DFT results

Within HISS, a (101) surface slab of Ag6 Al1 (parent-cubic {771} orientation, thickness of about 9 Å, with replacement of the outermost silver by gold) (remark: doubtful) is found to have a D(E) averaged from about 0.2 eV below to about 0.2 eV above E_F of 0.258 states/eV per atom.

Within MGGAC, IrBi2 in C2/m is found to have a D(E) averaged from about 0.2 eV below to about 0.2 eV above E_F of 0.474 states/eV per atom.

A (110) surface slab of Ag2 Cu1 Mg1 (roughly 11 Å in thickness, outermost Ag sites occupied by Au) was studied in DFT (LDA), where its D(E) averaged from about 0.2 eV below to about 0.2 eV above E_F equals 0.299 states/eV per atom.

The (0001) facet of Co4 Fe3 Ge2 in P-3m1 (14.8 Å thick layer) was studied in DFT-PBEsol, where its D(E) averaged from about 0.2 eV below to about 0.2 eV above E_F equals 0.540 states/eV per atom, its spin polarization near the Fermi level equals -31.78 % and its largest local spin magnetic moment μ_spin equals 2.954 μ_B.

The (10-11) surface of La6Al7 in R-3m (5.0 Å film) was studied in r2SCAN+rVV10, where its D(E) averaged from about 0.2 eV below to about 0.2 eV above E_F equals 0.785 states/eV per atom.

Within DFT-HSE06, the (100) facet of P3 Y2 Zr1 in I4/mmm (5.8 Å thick layer) is found to have a D(E) averaged from about 0.2 eV below to about 0.2 eV above E_F of 0.370 states/eV per atom.

A (10-10) surface slab of Al3 Ni1 Sc3 Si2 (~11 Å thick, indexed on the ordered crystal's axes, outermost Sc replaced by Mg) was studied in WC, where its D(E) averaged from about 0.2 eV below to about 0.2 eV above E_F equals 0.455 states/eV per atom.

Within DFT-PBEsol, the (11-20) facet of Ba2 Ni1 Zn1 in R3m (6.5 Å thick layer) is found to have a D(E) averaged from about 0.2 eV below to about 0.2 eV above E_F of 0.939 states/eV per atom.

The (111) facet of N1 Ni6 Zn2 in Fm-3m (4.2 Å thick layer) was studied in DFT-PBEsol, where its D(E) averaged from about 0.2 eV below to about 0.2 eV above E_F equals 0.957 states/eV per atom.

A (010) surface slab of gadolinium monosilicide (roughly 8 Å in thickness, outermost Gd sites occupied by La) was studied in DFT-PBEsol, where its D(E) averaged from about 0.2 eV below to about 0.2 eV above E_F equals 0.651 states/eV per atom, its spin polarization near the Fermi level equals -7.54 % and its largest local spin magnetic moment μ_spin equals 7.112 μ_B.

Within DFT (LDA), the (0001) facet of manganese in P6_3/mmc (4.0 Å thick layer) is found to have a D(E) averaged from about 0.2 eV below to about 0.2 eV above E_F of 1.289 states/eV per atom.

C1 Cr1 Ti1 in R3m was studied in DFT-HSE06, where its D(E) averaged from about 0.2 eV below to about 0.2 eV above E_F equals 0.548 states/eV per atom and its avg. Fermi velocity v_F equals 3.175 10⁵ m/s.